Simulation summary

Task: estimate the HSE result for antimony substituting for hafnium (Sb_{Hf}) in ZrHfO₄ (Pc) (polar orthorhombic phase, Hf and Zr in alternate (001) planes, charge 0, spin 1/2, about C1 symmetry, nucleus: O with 2 Zr at 2.11 to 2.23 Å, 1 Hf at 2.19 Å and 1 Sb at 2.33 Å, 2.33 Å from the atom with the most spin) (remark: this charge is never the stable one).
Answer: isotropic hyperfine parameter a for ¹⁷O -52.5 MHz, anisotropic part b of the ¹⁷O hyperfine interaction (A∥ = a_iso + 2b) -14.6 MHz, ¹⁷O quadrupole coupling constant -2.18 MHz, asymmetry parameter η 0.13, local spin population from Voronoi analysis 0.099 electrons and integrated s spin density inside the atomic PAW sphere 0.006 electrons

Q: What does r²SCAN give for the carbon-vacancy pair (C_{Al}–V_{Al}) in α-Al₂O₃ (charge +3, C3 symmetry, local vibrational mode: the highest of 2, 2-fold degenerate) (remark: the ground state's spin is unsure)?
A: The fraction of the mode's kinetic energy localized on the defect's C atom is 0.74, the proportion of the vibrational mode's kinetic energy carried by an O neighbour 1.29 Å away from the C of the defect (greatest share of 3 such neighbours) is 0.08, the fraction of the mode's kinetic energy on an O atom 1.29 Å from the defect's C (2nd largest fraction among 3 such atoms) is 0.08 and the fraction of the mode's kinetic energy on an O atom 1.29 Å from the defect's C (3rd largest fraction among 3 such atoms) is 0.08.

Q: What does RPBE give for a single Mg adatom on Ag(100) (remark: the same calculation in r2SCAN+rVV10 missed its lab check on metal adatoms)?
A: The adsorption energy relative to the free atom (negative = bound) is -1.115 eV.

Task: estimate the LAK on r2SCAN geometries result for an O atom (bonded to 2 In and 2 Zn; 2.85 Å from the defect) at an O vacancy holding one H (charge -1; as H on metal; the missing O was bonded to 4 Zn; nearest metals Zn at 1.8 Å, Zn at 1.8 Å, Zn at 2.0 Å, Zn at 2.1 Å and Zn at 2.9 Å) in amorphous In-Zn oxide (In:Zn = 1:2) (remark: such values missed their lab check; a learned potential made the glass; it may ionize in a larger cell; metals trap two of the electrons, and in HSE06 such forms are almost never as stable as charge +1).
Answer: C_Q (e²qQ/h) of ¹⁷O -1.85 MHz

Task: estimate the RPBE on rescaled r2SCAN geometries result for a free-standing 0.64 nm thick (111) film of Nb3Al (Pm-3n) (9 atomic layers, both faces Al-terminated, 300 K, current along [10-1]) (remark: not checked against measurements).
Answer: width-normalized ballistic conductance 3.40 G₀/nm, ballistic Landauer conductance per cross-sectional area G/A 0.410 ×10¹⁵ S/m², ballistic conductance per unit area normalised by its bulk value 0.414 and conductivity ratio σ/σ_bulk assuming equal, constant relaxation times 0.336

Task: estimate the optB88-vdW//rev-vdW-DF2 result for the reaction TiCpCl3* + H* → TiCpCl2* + HCl* on Si/Ti-terminated Ti5Si3(0001) (remark: the same calculation in rev-vdW-DF2 missed its lab check; the program warned about an electronic state; the path's real top is probably higher; only an estimate, as no saddle converged).
Answer: ΔE‡ from the separately adsorbed reactants 1.76 eV

Q: What does r²SCAN give for an O atom (bonded to 3 In at 2.07 Å) in amorphous In-Zn oxide (In:Zn = 5:1) (defect-free, quenched sample 4) (remark: such values missed their lab check; a learned potential made the glass)?
A: The C_Q (e²qQ/h) of ¹⁷O is 5.84 MHz and the electric field gradient asymmetry parameter is 0.61.

Task: estimate the dielectric-dependent range-separated hybrid r2SCAN result for the Al adatom on free-standing monolayer SnSe (puckered) (remark: one charge is never the lowest in HSE06 (negative U); such values missed their lab check).
Answer: (+/0) level relative to the valence band maximum 1.53 eV, (+/0) level's depth below the conduction band minimum 0.66 eV, position of the +1/0 defect transition level relative to E_vac -3.56 eV, (0/−) level relative to the valence band maximum 1.45 eV, (0/−) level's depth below the conduction band minimum 0.74 eV and position of the 0/-1 defect transition level relative to E_vac -3.63 eV

Task: estimate the r2SCAN+rVV10 result for the etch step *ZrF3 + HF(g) → *ZrF3-F + H (on 1 F) (HF splitting its H-F bond; once the site has reacted with 3 HF) on clean (001) face of ZrO₂ in the monoclinic phase (1.07 nm² cell) (remark: the surface is metastable, as it has a lower form).
Answer: slab HOMO energy vs. vacuum before the reaction step -7.24 eV, energy of the lowest unoccupied state of the initial slab, referenced to vacuum -3.25 eV and Δμ_⊥ per cell (initial surface → TS, outward positive) 0.06 e Å

Task: estimate the r2SCAN+rVV10 result for CO2 adsorbed on hydroxylated wurtzite ZnO(0001), with 5.6 bridging OH per nm² (coverage 0.92 per nm², intact) (remark: the slab has an unscreened polarization field; a bond of the surface opens).
Answer: substrate deformation energy E_def,sub 3.01 eV, adsorbate deformation energy 3.31 eV, interaction energy (E_int) of the distorted fragments, adsorbate and surface -7.93 eV, non-local dispersion part of the adsorption energy -0.19 eV, ZPE change on adsorption 0.07 eV and highest harmonic vibrational frequency of the adsorbate 1457 cm-1

Q: What does rev-vdW-DF2 give for subsurface O interstitial at the Si-terminated TaSi₂(101̄2) surface (the most weakly bound atom of an adsorbed layer of 9.8 O atoms/nm² (10 per cell), with the others left on the surface, most stable site 2.15 to 4.3 Å deep)?
A: The lowest of the three O normal-mode frequencies in a rigid host is 272 cm-1, the middle of the three vibrational frequencies of O (host atoms fixed) is 304 cm-1 and the highest of the three vibrational frequencies of O (host atoms fixed) is 710 cm-1.

Task: estimate the binary-encounter-Bethe (BEB) theory on Hartree-Fock orbitals with an ωB97M-V threshold result for gaseous NbF5(PMe3) (name: pentafluoro(trimethylphosphine)niobium) (remark: not checked against measurements).
Answer: electron-impact total ionization cross section (TICS) at 100 eV 18.3 Å², electron-impact total ionization cross section (TICS) at 200 eV 15.9 Å², electron-impact total ionization cross section (TICS) at 500 eV 10.0 Å² and electron-impact total ionization cross section (TICS) at 1000 eV 6.28 Å²